| compound | system | theory | remark | base-10 logarithm of the per-site net rate in s⁻¹ at 150 °C, assuming no competing reactions | base-10 logarithm of the per-site net rate in s⁻¹ at 250 °C, assuming no competing reactions | base-10 logarithm of the per-site net rate in s⁻¹ at 350 °C, assuming no competing reactions |
|---|---|---|---|---|---|---|
| a-HfO₂ with a surface OH coverage of 6.7 per nm² | reaction Hf(NMe2)4 → HfC8H24N4(H)* (in which the surface's O-H bond parts, with what it took from the surface in brackets; Hf(NMe2)4 = tetrakis(dimethylamido)hafnium) at a full inhibitor layer of butyltrihydroxysilane (bound by Si(nBu)(OH)3 + OH* → SiC4H11O3* + H2O; 4.2 per nm²), less one molecule per cell,, 1.19 nm² cell, gas at 10 Pa | transition-state theory on optB88-vdW//r2SCAN+rVV10 | not checked against measurements; from a constrained structure, not a true saddle; one patch of a glass that a learned potential made; the product can fall back, so it assumes a further step that takes 1 s; the reference layer relaxed to a lower form; with estimated vibrations | -0.8 | -4.6 | -7.2 |
| clean TiN(100) surface | reaction [C6H5N]H* + AlH3(NMe3) → [C6H5N]AlH2(NMe3)* + H2 (AlH3(NMe3) = trihydrido(trimethylamine)aluminium) at a full inhibitor layer of aniline (bound by aniline → C6H6N* + ½ H2; 4.5 per nm²), 1.78 nm² cell, gas at 10 Pa | transition-state theory on rev-vdW-DF2//r2SCAN+rVV10 | not checked against measurements; its electronic state is in doubt; with estimated vibrations | -24.0 | -19.3 | -16.2 |
| bare Ru(0001) surface | reaction HfCp2Me2 → C12H15Hf* + H* (by C-H scission; HfCp2Me2 = bis(cyclopentadienyl)dimethylhafnium) at a full inhibitor layer of butanethiol (bound by BuSH → C4H9S* + ½ H2; 5.7 per nm²), less one molecule per cell,, 1.57 nm² cell, gas at 10 Pa | transition-state theory on r2SCAN+rVV10 | not checked against measurements; an unconfirmed saddle; assumes that the H is carried off; the inhibitors move aside, over an unknown barrier; with estimated vibrations | -13.9 | -11.9 | -10.5 |
| a-SiO₂ with a surface OH coverage of 4.1 per nm² | reaction [C2H3O2]* + Ru(cymene)(chd) → [C2H3O2]Ru(cymene)* + chd (Ru(cymene)(chd) = (1,3-cyclohexadiene)(p-cymene)ruthenium) at a full inhibitor layer of acetic acid (bound by AcOH + OH* → C2H3O2* + H2O; 3.4 per nm²), 1.45 nm² cell, gas at 10 Pa | transition-state theory on optB88-vdW//r2SCAN+rVV10 | not checked against measurements; from a constrained structure, not a true saddle; one patch of a glass that a learned potential made; the products lie above the transition state; the slab has a lower form; with estimated vibrations | -25.4 | -20.2 | -16.9 |